* Ti3TaAl2C2 (No. 164), at the lattice parameters of Hf3TaAl2C2: vdW-DF2 electronic density of states near the Fermi level (within about 0.4 eV) 0.472 states/eV per atom